Calculations on substitutional Sn on the Te site (Sn_Te) in stannite Cu₂ZnSiTe₄ (substitution level 1/16) with PET-OMAD-S (machine-learned potential) yield a substitution energy of 1.42 eV.
With vdW-DF3-opt1, we obtain for a neutral Pd vacancy (V_Pd) in YPtPdIn [P6₃mc] (32-atom host supercell) a density of states within about 0.4 eV of the Fermi level of 0.551 states/eV per atom.
With MACE-MPA-0 (machine-learned potential), we obtain for Cu4MnNiGe2S8 [Amm2] an energy of formation of -0.37 eV per atom.
Calculations on substitutional Re on the Al site (Re_Al) in Ta₂AlC MAX phase (substitution level 1/8) with r2SCAN+SOC yield a density of states within about 0.4 eV of the Fermi level of 0.358 states/eV per atom.
Calculations on the (100) surface of AuCuZn2 [Pmmn] (11.0 Å film) with r2SCAN+D3(BJ)-ATM yield a work function of 4.75 eV.
Calculations on the SmOBr(100) surface [P4/nmm] (7.8 Å thick) with PBEsol yield a calculated band gap of 0.00 eV.
With PBEsol, we obtain for a substitutional Pb atom (Pb_Ni) in Ni [Fm3̄m] (substitution level 1/27) a density of states within about 0.4 eV of the Fermi level of 1.516 states/eV per atom, a spin polarisation near the Fermi level of -59.54 % and a largest spin moment on one atom of 0.667 μB.
With SCAN+rVV10, we obtain for IrRhCuSi [F4̄3m] (remark: doubtful: the average over energy may be far from the value at the Fermi level itself, and can even change the other way) a density of states within about 0.4 eV of the Fermi level of 0.395 states/eV per atom.
With r2SCAN, we obtain for IrFe₄Ru₄ [I4/mmm] (remark: doubtful) a volume of 13.1 Å³ per atom.
With r2SCAN, we obtain for CaMnRuGe₂ [I4̄m2] a lattice constant a of 4.042 Å and a lattice constant c of 10.96 Å.
Calculations on TiRu₅Al₄ [P4/mmm] with r2SCAN yield a lattice constant a of 3.006 Å, a lattice constant c of 14.95 Å, a density of 8.125 g/cm³, a mean distance to the nearest neighbour of 2.594 Å and a shortest distance between two atoms of 2.582 Å.
Calculations on Ir₈Pt [I4/mmm] with MACE-MPA-0 (machine-learned potential) yield an elastic constant C44 of 222.6 GPa, a Poisson's ratio (Hill average) of 0.291, a longitudinal speed of sound in a polycrystal of 5.525 km/s, a transverse speed of sound in a polycrystal of 2.998 km/s and an elastic Debye temperature of 408.9 K.
With r2SCAN, we obtain for the Ta₄FePt(101) surface [P4/mcc] (7.9 Å thick) a surface energy of 2.77 J/m².
With r2SCAN, we obtain for the LiAuH₂(101̄0) surface [R3̄m] (9.1 Å thick) an ionization potential of 4.30 eV.
Calculations on ordered Hf₂In₀.₅Ga₀.₅ [P4/mcc] with r2SCAN yield a lattice constant a of 6.837 Å and a lattice constant c of 5.373 Å.
Calculations on a (100) film of Au₄Cu₅Zn (thickness ≈ 13 Å, indices referred to the ordered cell, Hg substituted for the outermost Au) with r2SCAN yield a work function of 4.32 eV.
Calculations on substitutional Mn on the Ag site (Mn_Ag) in AgInSe₂ [R3̄m] (dopant: Mn, 25%) with PBEsol (remark: doubtful: the moment doesn't fit the electron count, so bands are partly filled on this k-mesh) yield a density of states within about 0.4 eV of the Fermi level of 0.297 states/eV per atom, a spin polarisation near the Fermi level of -0.83 %, a net spin moment of the cell of 4.608 μB and a largest spin moment on one atom of 4.194 μB.
With HSE06, we obtain for the GaAlBAs₃(100) surface [Imm2] (9.4 Å thick) (remark: doubtful: it includes the strain energy of another functional's geometry) a surface energy of 0.71 J/m².
Calculations on substitutional S on the C site (S_C) in Y₂RuAgC [P4/mmm] (substitution level 1/6) with r2SCAN yield a lattice constant a of 5.027 Å, a lattice constant c of 3.942 Å, a mean distance from the doped site to its 2 nearest neighbours of 2.230 Å and a change in volume per atom of 3.350 %.
Calculations on PtTa₂S₆ [C2/m] with rVV10 (remark: without LO-TO splitting) yield a top optical phonon of 379 cm⁻¹.
With HSE06, we obtain for Nb₈In [I4/mmm] a density of states within about 0.2 eV of the Fermi level of 0.810 states/eV per atom.
Calculations on substitutional Os on the Fe site (Os_Fe) in Mn₃Fe₂Ge₃ [P6₃/mcm] (substitution level 1/8) with PBEsol yield a density of states within about 0.4 eV of the Fermi level of 0.768 states/eV per atom, a spin polarisation near the Fermi level of -46.74 %, a net spin moment of the cell of 47.01 μB and a largest spin moment on one atom of 2.988 μB.
With rev-vdW-DF2, we obtain for a neutral Ag-on-Pd antisite (Ag_Pd) in PdAg [P6̄m2] (36-atom supercell, Pd-rich conditions) (remark: doubtful: it includes the strain energy of another functional's geometry) a defect formation energy of 0.13 eV.
With LDA, we obtain for the (100) surface of RbAgGaF6 [C2] (8.6 Å film) a density of states within about 0.2 eV of the Fermi level of 0.575 states/eV per atom.